| crystal | symmetry | case | method | remark | calculated bandgap energy [eV] | lab value |
|---|---|---|---|---|---|---|
| Ti3Cu4Si2 (10-10) surface | P-62m, no. 189 | 5.2 Å film | HISS | - | 0.00 | - |
| ZrS2Br2 | P-1 | sheet, 1 layer | HISS | - | 2.95 | - |
| iron diantimonide (010) surface | Pnnm, no. 58 | 12.9 Å film | r2SCAN+rVV10 | - | 0.00 | bulk FeSb2 (Pnnm): band gap = 0.05 eV |
| Mn3Sn | - | thin (10-10)-oriented layer, about 9 Å thick, with Ge for the outermost Sn | DFT-PBEsol | doubtful | 0.00 | - |
| B2NP (100) surface | Pmn21, no. 31 | 12.9 Å film | HISS | - | 2.22 | - |
| Ti3SnO | Cmcm, no. 63 | - | DFT (LDA) | - | 0.00 | - |
| Pt5In (100) surface | C2/m, no. 12 | 9.2 Å film | r2SCAN+SOC | - | 0.00 | - |
| FeSeO | P21/c, no. 14 | - | r2SCAN-L | - | 0.71 | - |